VTi2ScO6 (R3), ordered R3 structure with 88% unlike-atom pairs
functional: DFT-PBEsol
remark: doubtful
mean atomic volume: 10.4 Å^3/atom

V5Se2 (I4/mmm), +3% shear strain between [100] and [001]
functional: HSE06+D3(BJ)
calculated band gap: 0.00 eV

Sn3NiMn2 (Cmmm)
functional: PET-OMat-S (machine-learned potential)
G_H: 45.02 GPa
VRH Young's modulus: 111.5 GPa
VRH Poisson's ratio: 0.238
longitudinal wave velocity of the polycrystalline aggregate: 4.082 km/s
transverse sound velocity v_t of the polycrystalline aggregate: 2.392 km/s
Debye temperature (elastic): 298.8 K

Ca3NdPd4 (P4/mmm)
functional: PBEsol+SOC
magnetic moment per atom: 0.42 μB/atom

MoP2 (Cmc21)
functional: DFT-HSE06
density of states N(E) averaged over approximately E_F ± 0.2 eV: 0.120 states/eV per atom

Sn3Sb (I-42d)
functional: rMS-RPBEl
density of states N(E) averaged over approximately E_F ± 0.2 eV: 0.490 states/eV per atom

stannite CdCu2GeTe4
functional: B3LYP
calculated band gap: 0.94 eV

WTaB (P4/mbm)
functional: HISS
calculated band gap: 0.00 eV

Pd2Ni4Fe6Mn3 (P-1)
functional: PET-OMat-S (machine-learned potential)
bulk elastic modulus: 105 GPa

Al4NiAg2 (R-3m)
functional: DFT-r2SCAN
ρ: 5.736 g/cm3
average nearest-neighbor distance ⟨d_NN⟩: 2.588 Å
length of lattice vector a: 4.277 Å
c: 20.96 Å
average nearest-neighbor distance at the 8-coordinate Ag site: 2.620 Å

Sc2FeAlC (P4/mmm), at 12 GPa
functional: r2SCAN+rVV10
mean atomic volume: 13.8 Å^3/atom

Al2CoDy (Cmcm)
functional: MACE-MPA-0 (machine-learned potential)
remark: without LO-TO splitting
ω_max(Γ): 313 cm^-1